DFT results

With PBEsol on rescaled r2SCAN geometries, we obtain for one O atom captured by the Rh monovacancy in orthorhombic RhSi (Pnma) (remark: not checked against measurements) a log10 of the vacancies per host atom needed to trap half of the O (100 °C) of -40.2, a log10 of the vacancies per host atom needed to trap half of the O (400 °C) of -22.4 and a log10 of the vacancies per host atom needed to trap half of the O (800 °C) of -14.1.

Calculations on the etch step HBr(g) → Br (on 4 Ni) + H (on 4 Ni) (HBr breaking its H-Br bond) on bare nickel (100) facet (0.96 nm² supercell) with r2SCAN+rVV10 (remark: not checked against measurements) yield a reaction energy (from the separated reactants to the product) of -2.94 eV.

Calculations on the aqueous acid–base equilibrium [PtCl2(H2O)2] ⇌ H⁺ + [PtCl2(OH)(H2O)]⁻ with ωB97M-V/SMD//B3LYP-D4 with 12 explicit outer waters (remark: this method missed its lab check; the method's mean absolute error on like measurements is 1.6 log units) yield a pKa at 25 °C of 4.9 and a standard Gibbs energy of reaction at 25 °C of 28.0 kJ/mol.

With PBE0-D3(BJ)//ωB97X-D3(BJ), we obtain for gaseous MoFCl (name: chlorofluoromolybdenum) (remark: not checked against measurements) a vertical ionization energy of 8.97 eV, an adiabatic ionization energy of 8.74 eV, a vertical electron affinity of 1.20 eV, an adiabatic electron affinity of 1.91 eV and an anion vertical detachment energy of 2.45 eV.

With PBEsol (partly with r2SCAN force constants) + T-matrix and Boltzmann transport, we obtain for Mg on Ga's site in ZnInGaO4 (R3m) (ordered model, charge -1, no free-carrier scattering, 1e20 defects/cm³) (remark: the same calculation in r2SCAN missed its lab check on dopants that give free carriers; the real, disordered material conducts heat much less well) a mean phonon-defect scattering rate from the mass change alone (0.5 THz) of 0.0026 ns⁻¹, a mean phonon-defect scattering rate from the mass change alone (1 THz) of 0.039 ns⁻¹, a mean phonon-defect scattering rate from the mass change alone (1.5 THz) of 0.19 ns⁻¹, a mean phonon-defect scattering rate from the mass change alone (2 THz) of 0.54 ns⁻¹, a mean phonon-defect scattering rate from the mass change alone (3 THz) of 1.2 ns⁻¹ and a mean phonon-defect scattering rate from the mass change alone (4 THz) of 4.5 ns⁻¹.

With DFT-r2SCAN, we obtain for the WC(33-62) twin GB (WC prototype) a radius of the largest interstitial hole, to the nearest nucleus of 1.93 Å.

Calculations on the gas-phase dissociative electron attachment e⁻ + EtCHO → CH2CH2CHO + H⁻ (parent molecule: propanal) with ωB97M-V//ωB97X-D3(BJ) (remark: not checked against measurements) yield a thermochemical threshold energy at 0 K of 3.54 eV.

Calculations on SnO2 (P42/mnm) at a substitutional Sb doping level of 8.6×10²⁰/cm³ (3.12% of Sn positions) (periodically repeated neutral dopants, lattice constants fixed at the undoped r2SCAN values, no SOC) with TASK on r2SCAN geometries (remark: not checked against measurements) yield a Fermi level above the conduction band edge of 1.010 eV.

Calculations on dissociative electron attachment to gas-phase NiCl2(C2H4) yielding Cl⁻ and NiCl(C2H4) with ωB97M-V//ωB97X-D3(BJ) (remark: not checked against measurements) yield a thermochemical threshold energy at 0 K of -0.91 eV.

With HSE06-D3(BJ)//r2SCAN+rVV10, we obtain for the etch step (*Ge)2(*GeH)GeH + H2O(g) + H2O(g) → (*Ge)(*GeH)GeH(OH) + *GeH + H2O(g) (H2O breaking the Ge-Ge back bond, with a second H2O as the proton's relay) on Ge(100)-(2×1), with one H on each dimer atom (1.28 nm² cell) (remark: its k-points omit Γ, so the gap may be too wide) a lowest unoccupied level of the slab (after the step, with any gaseous product gone, relative to vacuum) of -3.66 eV.

Calculations on MoO2Cl2 adsorbed on a full inhibitor layer of 1,2,4-triazole (bound by triazole + OH* → C2H2N3* + H2O; 3.4 per nm²) on amorphous SiO2 with 4.1 OH per nm² (1.45 nm² cell) with transition-state theory on HSE06-D3(BJ)//r2SCAN+rVV10 (remark: not checked against measurements; one patch of a glass that a learned potential made; the slab has a lower form; with estimated vibrations) yield a Arrhenius activation energy of molecular desorption (400 °C) of 1.00 eV, a log10 of the rate constant of molecular desorption in s⁻¹ (250 °C) of 7.6, a log10 of the rate constant of molecular desorption in s⁻¹ (400 °C) of 9.8 and a log10 of the rate constant of molecular desorption in s⁻¹ (550 °C) of 11.2.

With PBEsol at r2SCAN's lattice, we obtain for Al on a lattice site paired with the C interstitial in diamond cubic Si (Fd-3m) (charge -1, Cs symmetry, local vibrational mode: the 3rd highest of 3, mostly of atoms other than the defect's C) a harmonic wavenumber (64-site cell, one k-point) of 526 cm-1.

Calculations on gaseous Li(OH)⁻ (doublet, anion of: hydroxolithium) with ωB97X-D3(BJ) (remark: more diffuse functions might bind the anion more) yield a Li-O distance of 1.636 Å.

Calculations on gaseous SiH2I (name: iodosilyl radical) with ωB97X-D3(BJ) yield a zero-point energy of 0.437 eV.

Calculations on an isolated system of one neutral hydrogen atom and one neutral yttrium atom (lowest-energy state found, with respect to the isolated atoms) with scalar-relativistic Hartree-Fock (remark: not checked against measurements) yield an interaction energy (0.6 Å apart) of 66.39 eV, an interaction energy (0.7 Å apart) of 40.46 eV, an interaction energy (0.8 Å apart) of 25.32 eV, an interaction energy (0.9 Å apart) of 16.12 eV, an interaction energy (1 Å apart) of 10.25 eV and an interaction energy (1.1 Å apart) of 6.315 eV.

With PBEsol on r2SCAN geometries, we obtain for amorphous Si3N4 with one added Ca atom (average of the lowest-energy sites of the cells) (remark: not checked against measurements; a learned potential made the glass; the guest binds to a flaw of the glass in some cells; a charge between them is left out, as it didn't stay on the guest) a transition level above valence band (+2/0) of 1.23 eV.

Calculations on an In atom (bonded to 6 O at 2.12 to 2.33 Å) in amorphous phase of In-Ga-Zn-O with 3:1:1 cation stoichiometry (melt-quench model no. 1, without defects) with LAK on r2SCAN geometries (remark: such values missed their lab check, which had only other elements; a learned potential made the glass) yield a quadrupole coupling C_Q of ¹¹⁵In of 118 MHz.

With DFT-r2SCAN, we obtain for an O atom (neighbours Zn at 2.02 Å (which has 4 O), Zn at 2.05 Å (4 O), Zn at 2.11 Å (4 O), In at 2.13 Å (5 O); 2.62 Å from the defect) at an O vacancy (charge 0; the missing O was bonded to 2 In, 1 Ga and 1 Zn; nearest metals In at 1.7 Å, Zn at 1.9 Å, In at 2.5 Å, Ga at 2.6 Å and Zn at 3.5 Å) in amorphous In-Ga-Zn oxide (In:Ga:Zn = 4:2:3) (remark: not checked against measurements; a learned potential made the glass; it may ionize in a larger cell; with the core hole its sign may differ) an initial-state O 1s binding-energy shift (relative to its element's mean in the defect-free film) of 0.07 eV and an initial-state O 1s binding-energy shift (relative to the same atom without the defect) of 0.35 eV.

With DFT-r2SCAN, we obtain for Zn migration by the vacancy mechanism in TiN (Fm-3m) (on N's site, paired with a vacancy of N) a Bader charge of Zn (in the lowest state) of -1.01 e, a magnetic moment of Zn (in the lowest state) of 0.0 μB, a relaxation volume (in the lowest state) of 10.2 Å³ and a shortest Zn-Ti distance (in the lowest state) of 2.27 Å.

Calculations on a substitutional O impurity at the N site in β-Si3N4 (+1 charged defects on the threefold-axis N site (2c), 1×10^20 per cm³, phonon scattering by free carriers not included) with HSE06 (partly with r2SCAN force constants) + T-matrix and Boltzmann transport (remark: the same calculation in r2SCAN missed its lab check on dopants that give free carriers; the defect's scattering is probably a little low; this method makes the pure crystal's conductivity far too high) yield a mean phonon-defect scattering rate (2 THz) of 0.020 ns⁻¹, a mean phonon-defect scattering rate (3 THz) of 0.34 ns⁻¹, a mean phonon-defect scattering rate (4 THz) of 0.31 ns⁻¹, a mean phonon-defect scattering rate (6 THz) of 3.9 ns⁻¹, a mean phonon-defect scattering rate (8 THz) of 14 ns⁻¹ and a mean phonon-defect scattering rate (12 THz) of 21 ns⁻¹.

With ωB97M-V//ωB97X-D3(BJ), we obtain for the gas-phase dissociative electron attachment e⁻ + AsH2(vinyl) → AsH(vinyl) + H⁻ (remark: not checked against measurements) a thermochemical threshold energy at 0 K of 2.18 eV.

Calculations on the vacancy-mediated Al self-diffusion jump in cubic ScAl (Pm-3m) (jump vector (1, 0, 0) in fractional coordinates, jump length 3.37 Å) with PBEsol + a wind-force scattering model (remark: the same calculation in r2SCAN missed its lab check; the scattering model may not suit this case; may depend on the cell's size; the crystal distorts easily, so it may depend on the cell; its sign is often wrong in transition metals) yield an electron-wind coefficient K, the wind's effective charge times the resistivity (negative if pushed along the electron flow) (current along the jump) of 148 μΩ cm.

With RPBE, we obtain for B at the Ru(0001)/TiN(111) coincidence interface with N-terminated TiN (interfacial solute density of one atom per 1.01 nm², 16:13 surface cells in coincidence at 13.9°, TiN side strained by 0.3% and 0.3%) (remark: not checked against measurements; an idealized interface, with no sites tried inside the TiN) a segregation energy from an interstitial site in bulk Ru (negative if bound) (most stable site) of -0.72 eV.

With r2SCAN+rVV10, we obtain for the reaction [C2H3O2]* + Mo(cht)(CO)3 → [C2H3O2]Mo(cht)(CO)2* + CO (Mo(cht)(CO)3 = tricarbonyl(cycloheptatriene)molybdenum) at a full inhibitor layer of acetic acid (bound by AcOH + OH* → C2H3O2* + H2O; 5.4 per nm²) on amorphous Al2O3 with 7.2 OH per nm² (1.11 nm² cell) (remark: an unconfirmed saddle; one patch of a glass that a learned potential made; the reference layer relaxed to a lower form; the slab has a lower form) a Bader charge of the reacting O atom at the transition state of -1.26 e, a Bader charge of the reacting Mo atom at the transition state of 1.46 e and a Bader charge of the reacting C atom at the transition state of 1.06 e.